{"compound": "Ti2GaAl", "space_group": "Pmmm", "method": "PET-MAD-S 1.6 (machine-learned potential)", "shear modulus (Hill average) [GPa]": 68.18, "Young's modulus (Hill average) [GPa]": 169.9, "Poisson's ratio (Hill average)": 0.246, "longitudinal speed of sound in a polycrystal [km/s]": 6.316, "transverse speed of sound in a polycrystal [km/s]": 3.667, "elastic Debye temperature [K]": 483.2}
{"compound": "La4Pt4BiSb3", "space_group": "P-43m", "method": "GGA-PBEsol", "shear modulus (Hill average) [GPa]": 33.68, "Young's modulus (Hill average) [GPa]": 90.22, "highest zone-centre vibration of the computed cell [cm⁻¹]": 167.5, "energy of mixing from LaPtBi and LaPtSb in the F-43m structure [meV/atom]": 0.820, "Poisson's ratio (Hill average)": 0.339, "longitudinal speed of sound in a polycrystal [km/s]": 3.698}
{"compound": "monoclinic Li4H8O4I2BrCl", "space_group": "#6", "method": "MACE-MPA-0 (machine-learned potential)", "shear modulus (Hill average) [GPa]": 8.37, "Young's modulus (Hill average) [GPa]": 22.09, "highest zone-centre vibration of the computed cell [cm⁻¹]": 3477, "Poisson's ratio (Hill average)": 0.320, "longitudinal speed of sound in a polycrystal [km/s]": 3.455, "transverse speed of sound in a polycrystal [km/s]": 1.779}
{"compound": "ZrTiNb2N4", "space_group": "C2/m", "method": "PET-MAD-S 1.6 (machine-learned potential)", "shear modulus (Hill average) [GPa]": 126.2, "Young's modulus (Hill average) [GPa]": 322.7}